| Compound | Symmetry | System | Method | Result |
|---|---|---|---|---|
| BaAuSn | P63/mmc | Pb substituting for Sn, 1 in 8 | r2SCAN+SOC | density of states within about 0.4 eV of the Fermi energy 0.773 states/eV per atom |
| BaCu2In | No. 166 | - | r2SCAN meta-GGA | density of states within about 0.4 eV of the Fermi energy 0.503 states/eV per atom |
| LuTlS2 | No. 166 | (11-20) surface plane, film thickness 5.8 Å | HSE06 hybrid DFT | ionization potential 4.7 eV |
| Ba2CuO3 | No. 71 | Zr substitutional on Ba, 1 out of 10 | r2SCAN meta-GGA | substitution energy -1.9 eV |